According to G₀W₀@HSE06, orthorhombic CaVO3 has a least direct gap within one spin by G0W0 from HSE06 of 1.78 eV, a splitting of the conduction edge between the spins by G0W0 from HSE06 of 0.00 eV, a band gap by G0W0 from HSE06 of 1.70 eV and a splitting of the valence edge between the spins by G0W0 from HSE06 of 0.00 eV.
At the G₀W₀@HSE06 level, YMoO3 [Pnma] shows a least direct gap within one spin by G0W0 from HSE06 of 3.21 eV, a splitting of the conduction edge between the spins by G0W0 from HSE06 of 0.00 eV, a band gap by G0W0 from HSE06 of 3.21 eV and a splitting of the valence edge between the spins by G0W0 from HSE06 of 0.00 eV.
At the G₀W₀@HSE06 level, SrMnF5 [C2/c] shows a least direct gap within one spin by G0W0 from HSE06 of 6.68 eV, a splitting of the conduction edge between the spins by G0W0 from HSE06 of 0.00 eV, a band gap by G0W0 from HSE06 of 6.57 eV and a splitting of the valence edge between the spins by G0W0 from HSE06 of 0.00 eV.
At the G₀W₀@HSE06 level, Li3FeO3 [Pnma] shows a least direct gap within one spin by G0W0 from HSE06 of 5.65 eV, a splitting of the conduction edge between the spins by G0W0 from HSE06 of 0.00 eV, a band gap by G0W0 from HSE06 of 5.65 eV and a splitting of the valence edge between the spins by G0W0 from HSE06 of 0.00 eV.